Computed values

H diffusion along the coincidence interface of Mo(110) with bcc Ta(110), 9:8 interface supercell, azimuthal rotation 19.5°, misfit strain of 1.1% and 1.1% taken up by Ta; RPBE (remark: the same calculation in r2SCAN missed its lab check; an idealized interface; the defect probably lies lower away from the interface; an atom of the conductor has entered the other material); E(H_i) − E(most stable H state there): 0.00 eV
aqueous [Cd(C2H4NO2)2(H2O)2], distorted octahedral, singlet, ligand bound by 2 amine N and 2 carboxyl O; ligand, in any protonation state: glycinate; ωB97M-V/SMD//B3LYP-D4 with no outer waters; Cd charge in Knizia's intrinsic atomic orbital scheme: 1.54 e; mean intrinsic atomic orbital charge per glycinate ligand: -0.81 e; mean IAO partial charge on the H₂O ligands: 0.05 e; q_IAO(most positive H): 0.426 e
wurtzite GaN, Ca–vacancy complex (Ca_Ga–V_N), most stable geometry for each charge state; DFT (r2SCAN) (remark: not checked against measurements); lowest eigenvalue of the elastic dipole tensor in charge state 0 (positive for lattice expansion): 5.0 eV; intermediate eigenvalue of the elastic dipole tensor in charge state 0 (positive for lattice expansion): 7.0 eV; highest principal component of the elastic dipole tensor, P_max (charge state 0, positive for expansion of the host): 12.5 eV
O vacancy in the vicinity of the a-SiO2/a-Al2O3 interface, d = 4.7 Å from interface 1 into a-SiO2, local coordination 2 × Si; hybrid DFT (HSE06) (remark: one site in one model; a metastable level; the carrier is trapped on other atoms nearby; its rebonding leaves an atom further out short of a bond; this method missed its lab check); offset ΔQ of the potential energy minima in the configuration coordinate diagram, +2/+1: 3.3 amu^½ Å
one adsorbed tin atom at a step with a triangular microfacet (B type) on the (0001) surface of titanium; transition-state theory on PBEsol (remark: the same calculation in r2SCAN+rVV10 missed its lab check on barriers; the adatom is metastable, as it's lower once it enters or rearranges the surface; the program warned about an electronic state; only a scale, as the barrier is under 3 kT); adatom jump rate per path on the terrace at 250 °C: 1e+11 s⁻¹; adatom jump rate per path on the terrace at 400 °C: 2e+11 s⁻¹
NbC (space group Fm-3m), Na migration by the vacancy mechanism, on Nb's site, paired with a vacancy of Nb; PBEsol on r2SCAN geometries (remark: not checked against measurements; the ideal crystal is unstable in this method); solute–vacancy binding energy (positive = attractive): -0.13 eV
the reaction Al(N(CH3)2)* → Al* + N(CH3)2* on Al/Cu-terminated η2-CuAl(001) (axes b < c < a); harmonic transition-state theory on optB88-vdW//rev-vdW-DF2 (remark: the same calculation in rev-vdW-DF2 missed its lab check on barriers); log10(kf/s⁻¹) at 200 °C: 5.2; log10(kf/s⁻¹) at 300 °C: 6.8; log10(kf/s⁻¹) at 400 °C: 7.9; 300 °C reverse rate constant per site at unit coverages, log10(k/s⁻¹): 8.1
a Ga vacancy with added 3 H near the interface of Al2O3 on As-terminated In0.5Ga0.5As(001), 5.4 Å into the In0.5Ga0.5As from interface 1, the upper As-terminated (001) face of In0.5Ga0.5As against Al2O3; hybrid DFT (HSE06) (remark: one site in one model; one charge is only metastable; this method missed its lab check); energy of the +2/0 transition level relative to the valence-band edge of In0.5Ga0.5As: -0.24 eV; energy of the +1/0 transition level relative to the valence-band edge of In0.5Ga0.5As: -0.58 eV
CaF2 (space group Fm-3m), interstitial H, charge -1, Oh symmetry, local vibrational mode: the only one, 3-fold degenerate; DFT (r2SCAN); wave number within the harmonic approximation: 959 cm-1; harmonic vibrational frequency ω calculated with the smaller number of displacements used for comparing DFT functionals: 967 cm-1; wavenumber ν̃ in the harmonic approximation for ²H on the defect's H site: 697 cm-1
anatase (TiO2), substitutional Co on the Ti site (Co_Ti), spin state with total moment 3 μB for defect charge +2 and 2 μB for defect charge +1, metastable form of the defect at charge +2; hybrid DFT (HSE06) (remark: the same atoms are lower as another defect; such values missed their lab check); effective vibrational energy ħΩ of the charge +2 state along the +2/+1 configuration coordinate: 35 meV; energy released on relaxing charge state +1 from the equilibrium geometry of charge state +2 to its own: 1.06 eV; Huang–Rhys factor for lattice relaxation after the charge-state change +2 → +1, evaluated in charge state +1: 24; effective vibrational energy ħΩ of the charge +1 state along the +2/+1 configuration coordinate: 39 meV; PL band width W(0 K) for electron capture by the +2 state: 0.53 eV
fluorinated β-Ga2O3(010) after reconstruction, featuring terminal and bridging F, where each of 2.2 O per nm² is replaced by 2 F, removal of one surface atom as GaF3(g), surface unit cell of 1.37 nm²; RPBE//r2SCAN+rVV10 (remark: not checked against measurements; a rebuilt layer, which a real surface needn't reach; an upper bound); ΔE_rem (minimum over sites found, any ligands supplied by the surface): 2.16 eV
loss of one H atom from adsorbed CH2CH to the surface, forming CH2C* and H*, on Al-terminated NiAl(100); harmonic transition-state theory on RPBE//rev-vdW-DF2; log10(kf/s⁻¹) at 200 °C: -1.7; log10(kf/s⁻¹) at 300 °C: 0.9; log10(kf/s⁻¹) at 400 °C: 2.8; 300 °C reverse rate constant per site at unit coverages, log10(k/s⁻¹): 2.8
gaseous Te(CF3)Cl, name: chloro(trifluoromethyl)tellurium; G0W0@ωB97X-D3(BJ)//ωB97X-D3(BJ) (remark: not checked against measurements); electron binding energy of occupied level 14, numbered downward from the highest with degenerate levels taken together: 38.4 eV; electron binding energy of occupied level 15, numbered downward from the highest with degenerate levels taken together: 41.1 eV
aqueous etch step in which HF2⁻ breaks the Si-O bond of the SiH(CH3)2-OSiH3 cluster (a model for a silylated oxide or low-k layer), 3 additional explicit H₂O, etchant at 1 mol L⁻¹, associative reaction path; r2SCAN-D4/SMD//B3LYP-D4 (remark: this method missed its lab check); G_rel of the reactant complex (RC) at 25 °C, with the infinitely separated reactants set to zero: 28.9 kJ mol⁻¹; free energy of the Si–F bond-forming transition state TS1 relative to the isolated reactants at 25 °C: 81.3 kJ mol⁻¹; ΔG of the adduct intermediate with respect to the separate reactants at 25 °C: 48.1 kJ mol⁻¹; free energy of the second transition state (Si–O bond breaking and hydrogen transfer) with respect to the isolated reactants at 25 °C: 63.3 kJ mol⁻¹; G_rel of the product complex (25 °C, reference: infinitely separated reactants): 26.7 kJ mol⁻¹
thermal ALD of Al3Ti on Al-terminated Al3Ti(110) from Ti(N(CH3)2)2Cl2, then Al(CH3CH(CH2)CH3)3, doses: 10 Pa for 2 s then 100 Pa for 10 s, with 5 s purges; a mean-field microkinetic model on rev-vdW-DF2 (worse than guessing on published processes) (remark: this model missed its lab check; growth from the precursor alone may be false; the model has no sink for the precursor's carbon, so any that stays limits growth; saturation is unsure, as dense layers rebuild the surface; no growth of Al3Ti, with solid TiC favoured; that may be false, as this functional puts deposition too far uphill; the co-reactant alone keeps depositing its own metal); net number of Al atoms deposited per unit area per cycle at 100 °C: 0.00 atoms/nm²; net number of Ti atoms deposited per unit area per cycle at 100 °C: 0.00 atoms/nm²
4H-SiC, Mg–O complex (Mg_Si–O_i), 4H polytype, charge -1, spin 1/2, on the quasi-cubic site of Si, about Cs symmetry, nucleus: C with 3 Si at 1.82 to 1.84 Å and 1 Mg at 2.07 Å, 3.17 Å from the atom with the most spin; r2SCAN on HSE06 geometries; net spin within the atom's Voronoi cell: 0.060 electrons